Crystal	Space group	System	Method	Remark	Quadrupole coupling eQVzz/h of ²⁷Al [MHz]	Net spin on the atom (in its Voronoi cell) [electrons]
alpha-Al₂O₃	R3̄c	Mg-Ge pair (MgAl–GeAl), charge -1, spin 1/2, about C3 symmetry, nucleus: Al with 6 O at 1.85 to 2.00 Å, 3.53 Å from the atom with the most spin, mean of 3 alike	PBEsol on HSE06 geometries	this charge is never the stable one	-3.57	0.002
wurtzite AlN	-	Ca incorporated on the Al sublattice (CaAl), charge 0, spin 1/2, about Cs symmetry, nucleus: Al with 4 N at 1.87 to 1.90 Å, 4.53 Å from the atom with the most spin, mean of 2 alike	DD-PBE0 on HSE06 geometries	-	-2.70	0.005